Simulation summary

V_Pt⁰ in Pt2AuCu5 (I4/mmm, No. 139) (32-atom cell) was studied in DFT (r2SCAN), where its density of states within about 0.4 eV of the Fermi level equals 0.363 states/eV per atom. Within DFT (r2SCAN), Cu_Pt (site 2 of 2) in D024 TiPt3 (1 in 24) is found to have a density of states within about 0.4 eV of the Fermi level of 0.513 states/eV per atom. V_Ni⁰ in LaNiGe (P63/mmc, No. 194) (24-atom cell) was studied in HSEsol, where its density of states within about 0.4 eV of the Fermi level equals 0.595 states/eV per atom. Y_In⁰ in Y2InP (R-3m, No. 166) (28-atom cell) was studied in DFT (PBEsol), where its density of states within about 0.4 eV of the Fermi level equals 0.635 states/eV per atom. Sc4IrNi2Zn (R-3m, No. 166) was studied in DFT (LDA), where its density of states within about 0.4 eV of the Fermi level equals 0.677 states/eV per atom. Sc substituting for Ca (6-fold site) in Ca3Cu2 (P4/mbm) (1 in 18) was studied in rev-vdW-DF2, where its density of states within about 0.4 eV of the Fermi level equals 0.718 states/eV per atom. Within HSE12s, Ba4SrSn3O12 (Im-3m) is found to have a density of states within about 0.4 eV of the Fermi level of 0.728 states/eV per atom. V_Al⁰ (next to 8 Al and 4 Ta) in Ta4Al5 (I4/mmm, No. 139) (27-atom cell) was studied in DFT (PBEsol), where its density of states within about 0.4 eV of the Fermi level equals 0.430 states/eV per atom. Within rVV10, UB2C (Pmma, No. 51) is found to have a density of states within about 0.4 eV of the Fermi level of 1.004 states/eV per atom. Pd_Ni in Pt3NiCuAl3 (R3, No. 146) (1 in 4) was studied in hybrid DFT (HSE06), where its density of states within about 0.4 eV of the Fermi level equals 0.332 states/eV per atom. Within r²SCAN+SOC, Y2Sc4Sn3O2 (I4/mmm, No. 139) is found to have a density of states within about 0.4 eV of the Fermi level of 0.508 states/eV per atom. Mg_i⁰ in Mg3RuRh2Sn3 (P-62m, No. 189) (27-atom cell) was studied in hybrid DFT (HSE06), where its density of states within about 0.4 eV of the Fermi level equals 0.317 states/eV per atom.